First-principles data

Hf2Mo3Si4 [P21/c], (010) surface, 13.4 Å film
functional: rev-vdW-DF2
E_vac − E_F: 4.1 eV

hafnium oxide (Hf3O) [P6_322], (11-20) surface, t_film = 5.5 Å
functional: HISS
E_vac − E_F: 3.1 eV